cubic beryllium aluminum boride BeAlB (F-43m) by r²SCAN → shear modulus 141 GPa, Young's modulus 321 GPa
monoclinic manganese aluminum silicide Mn3Al2Si4 (C2) by r²SCAN → shear modulus 104 GPa, Young's modulus 251 GPa
trigonal lithium tin carbide Li4SnC4 (P-3m1) by r²SCAN → shear modulus 39 GPa, Young's modulus 96 GPa
tetragonal scandium rhodium nitride Sc6RhN4 (I4/mmm) by r²SCAN → shear modulus 105 GPa, Young's modulus 261 GPa
monoclinic silver phosphide AgP2 (P21/c) by r2SCAN+rVV10 → shear modulus 30 GPa, Young's modulus 79 GPa
tetragonal Zn2GeS4 (I-42m) by r²SCAN → shear modulus 28 GPa, Young's modulus 69 GPa
orthorhombic hafnium silicide HfSi2 (Fddd) by r²SCAN → shear modulus 111 GPa, Young's modulus 264 GPa
tetragonal AlAsO4 (I-4) by r²SCAN → shear modulus 19 GPa, Young's modulus 45 GPa